DFT results

## Bi2S2.688Se0.312 in Pnma, statistically disordered mixed crystal
r²SCAN+rVV10 results
volume per atom: 25.4 Å³ per atom